First-principles data

LaAgOS [P4/nmm, No. 129]
functional: HSE06
net moment: 0.0 μB/atom

BaMgPb [P4/nmm, No. 129]
functional: r2SCAN
net moment: 0.0 μB/atom

Nb4H3Se2S6 [P6_3/mmc, No. 194]
functional: optB88-vdW
net moment: 0.0 μB/atom

wolframite InNbO4
functional: r²SCAN+rVV10
net moment: 0.0 μB/atom